Compound & Symmetry & Case & Functional & Remark & Result \\
\hline
rhombohedral LaCuS$_{3}$ & R$\bar{3}$c & - & PBEsol+DMFT & - & largest long-lived d-shell local moment in the paramagnetic state 0.010 μ_B; largest unscreened (instantaneous) d-shell local moment 0.378 μ_B; quasiparticle mass enhancement factor m*/m$_{b}$ 1.001 \\
tetragonal VNbWRu$_{3}$ & P4mm & +1.6% biaxial strain in the (001) plane & PBEsol & - & atomic volume 15 Å³/atom \\
monoclinic Ni$_{4}$CuAgIn$_{6}$ & P2/m & - & PET-OMat-S (machine-learned potential) & - & K$_{0}$ 90 GPa \\
monoclinic Ti$_{8}$C$_{2}$N$_{3}$ & C2/m & at 12 GPa & r2SCAN & - & N(E) within ~0.4 eV of E$_{F}$ 0.476 states/eV per atom \\
orthorhombic ordered Mg$_{0.5}$Zn$_{0.5}$LaAl & Immm & - & PBEsol & - & formation energy from the elements -0.3 eV per atom \\
6R-TaSe$_{2}$ & - & - & rVV10 & - & N(E) within ~0.2 eV of E$_{F}$ 0.665 states/eV per atom \\
Ca2FePtO6 & R-3 & - & mBEEF & - & net magnetic moment μ 0.4 μ_B/atom \\
monoclinic KInAs & C2/m & - & PBEsol & doubtful & static dielectric constant κ 15 \\